Crystal, Space group, Case, Theory, Remark, Result
WNiSi, Pnma, -, HSE06, -, calculated band gap E_g 0.0 eV
monoclinic Li2PtO3, C2/m, "Pb at the Li position (Pb(Li)) (site 1 of 3), 1 out of 12", r2SCAN, -, substitutional energy 4.9 eV
rhombohedral CdSbO3, R3, "neutral F interstitial (F(i)), 30-atom cell, chemical potentials of the pure elements", r2SCAN, -, formation enthalpy -2.3 eV
In2GaAl3Sb6, Pmm2, "neutral Al vacancy (site 2 of 2), 48-atom cell, from the pure elements", r2SCAN, doubtful, formation enthalpy 2.7 eV
1T-PtSe2, -, "Te at the Pt position (Te(Pt)), 1 out of 9", HSE06+D3(BJ), doubtful: it includes the strain energy of another functional's geometry, substitutional energy 2.1 eV
Ti2Ir2SiGe, Pmn21, -, PBEsol, -, "electronic density of states near the Fermi level (within about 0.4 eV) 0.659 states/eV per atom; energy of mixing ΔE_mix (reference states: TiIrSi and TiIrGe, both in space group Pnma) 2.476 meV/atom"
monoclinic Hg8Se3STe4, C2, -, optPBE-vdW, -, mean atomic volume 34 Å³/atom
Sc3Al5Ir4Co2Ni2, Pm, -, SevenNet-0 (machine-learned potential), -, mean atomic volume 14 Å³/atom
Li2BaMnV2O8, P-3, -, r²SCAN+rVV10, -, largest atomic spin magnetic moment 4.361 μ_B
trigonal LiRhSe2, P-3m1, "neutral Rh self-interstitial (Rh(i)), simulation box of 36 atoms", HSE06, -, calculated widest band gap in the vicinity of the Fermi level 0.378 eV; calculated E_gap (HOMO-LUMO) 0.000 eV
rhombohedral Sc4PdCu2Ga(10-10) surface, R-3m, film 4.0 angstroms in thickness, r2SCAN, -, mean distance to the closest neighbouring atom 2.632 angstrom; vertical distance between the film's topmost and bottommost nuclei 2.797 angstrom; smallest interatomic separation 2.538 angstrom
rhombohedral PdNiCu2(11-20) surface, R-3m, film 6.5 angstroms in thickness, AM05, doubtful: it includes the strain energy of another functional's geometry, specific surface energy 2.3 J/m2
orthorhombic Na2PtTe2(010) surface, Cmc2_1, film 11.4 angstroms in thickness, r2SCAN, -, specific surface energy 0.4 J/m2
TiV2, -, "(10-10)-oriented slab, roughly 13 angstroms thick", HSEsol, -, electronic density of states near the Fermi level (within about 0.2 eV) 1.101 states/eV per atom
monoclinic SrZnBiSb, C2/m, "neutral Sb-on-Bi antisite defect (Sb(Bi)), 32-atom cell, chemical potentials of the pure elements", r²SCAN+SOC, doubtful: it includes the strain energy of another functional's geometry, formation enthalpy -0.2 eV
tetragonal Pd4Au4Ag(100) surface, I4/mmm, film 4.2 angstroms in thickness, rev-vdW-DF2, -, E_vac − E_F 5.4 eV
monoclinic HfTaS2Se2, Cm, -, r²SCAN+D3(BJ), -, avg. interlayer spacing 6.089 angstrom
monoclinic Ni3Te2Se4, C2/m, -, r2SCAN, -, mean atomic volume 19 Å³/atom
monoclinic BiIn3Sb2Te9, Cm, -, r²SCAN+D3(BJ), -, mean atomic volume 32 Å³/atom
B2 VRu, Pm-3m, "Ir substituting for V, 1 in 16", HSE06, -, substitutional energy -1.5 eV
tetragonal InGa2As2Sb(100) surface, I-4m2, film 6.3 angstroms in thickness, optPBE-vdW, -, electron affinity (EA) 4.7 eV
A15 Mo3Al, -, "Pb at the Mo position (Pb(Mo)), 1 out of 24", r2SCAN, -, substitutional energy 3.8 eV
Ti4Pt3NiGe4, Amm2, "As substituting for Ge (next to 4 Pt), 1 in 8", r2SCAN, -, lattice parameter along the a axis 4.143 angstrom; cell parameter along the b axis 8.302 angstrom; lattice parameter c 11.80 angstrom; average of the 4 shortest interatomic distances from the doping site 2.556 angstrom; ΔV_atom/V_atom 0.178 %
FeCo4Pt5, Pmmm, -, EAM (force field), -, G_VRH 64.58 GPa; Hill-averaged Young's modulus 177.3 GPa; polycrystalline Poisson's ratio ν (Hill average) 0.372; polycrystalline longitudinal sound velocity 4.407 km/s; transverse sound velocity v_t of the polycrystalline aggregate 1.988 km/s; Debye temperature from elastic constants 284.8 K